DFT results

When rhombohedral Ga2MgN2 in R-3m is calculated with HSE06, the computed minimum direct band gap is 2.76 eV. We ran HSE06 on BaV2O6 in C222 and found that its computed minimum direct band gap is 4.57 eV, its volumetric mass density is 3.89 g/cm³ and its E_hull (compound itself excluded from the hull) is -13 meV per atom. When Al2TiN4H2 in R-3m is calculated with r²SCAN, the computed minimum direct band gap is 1.67 eV. When trigonal AgAsBr5Ca2La in P-3m1 is calculated with HSE06, the computed minimum direct band gap is 2.19 eV and the computed E_gap with SO coupling is 2.02 eV. When Sn2GeS3 in Pnma is calculated with HSE06, the computed minimum direct band gap is 1.45 eV and the computed E_gap with SO coupling is 1.06 eV. We ran HSE06 on CaSnGeO5 in C2/c and found that its computed minimum direct band gap is 4.54 eV, its computed E_gap with SO coupling is 4.53 eV, its volumetric mass density is 5.01 g/cm³ and its E_hull (compound itself excluded from the hull) is -16 meV per atom. We ran HSE06 on orthorhombic AsCdPSi in I212121 and found that its computed minimum direct band gap is 1.83 eV and its computed E_gap with SO coupling is 1.80 eV. We ran HSE06 on BaLa2O4 in Pnma and found that its computed minimum direct band gap is 4.66 eV, its computed E_gap with SO coupling is 4.53 eV, its volumetric mass density is 6.36 g/cm³ and its E_hull (compound itself excluded from the hull) is 3 meV per atom.